DFT results

Task: estimate the PET-OMat-S (machine-learned potential) result for CrVCo4Al2 (R-3m).
Answer: energy of formation -0.35 eV per atom

Task: estimate the DFT-HSE06 result for Au₂CdBaAs₂ (P3̄m1) (remark: doubtful: it includes the strain energy of another functional's geometry).
Answer: energy of formation -0.52 eV per atom

Task: estimate the OFR2 result for Hf2CSe (P63/mmc).
Answer: energy of formation -1.33 eV per atom

Task: estimate the DFT-HSE06 result for Al₂MgB₆ (P6/mmm).
Answer: energy of formation -0.12 eV per atom

Q: What does SevenNet-l3i5 (machine-learned potential) give for Fe₇ScZr (Cm)?
A: The energy of formation is -0.23 eV per atom.

Q: What does DFT-PBEsol give for VNbTi₂O₈ (Pmmm)?
A: The energy of formation is -2.79 eV per atom.

Task: estimate the r2SCAN+D3(BJ) result for Sb4AlP5 (I-4m2) (remark: doubtful: it includes the strain energy of another functional's geometry).
Answer: energy of formation 0.26 eV per atom

Task: estimate the PET-OMat-S (machine-learned potential) result for Ta₃AsS₆ (P2₁/m) (remark: doubtful: it includes the strain energy of another functional's geometry).
Answer: energy of formation -0.65 eV per atom